Computed values

formula & space group & case & method & remark & typical nearest-neighbor distance d(Cl–Cl) [Å] & typical nearest-neighbor distance from Cl to Cu [Å] & typical nearest-neighbor distance from Cl to Al [Å] & typical nearest-neighbor distance d(Cu–Cu) [Å] & typical nearest-neighbor distance from Cu to Al [Å] & typical nearest-neighbor distance d(Al–Al) [Å] \\
\hline
copper dialuminide & I4/mcm & chlorine atoms randomly occupying aluminum lattice sites, 18% of Al sites, equivalent to 11.9 per 100 total lattice sites & PBEsol & the lattice partly rebuilt itself on relaxing; a cell changed shape, which a film might not allow & 3.03 & 2.53 & 2.36 & 2.46 & 2.46 & 2.73 \\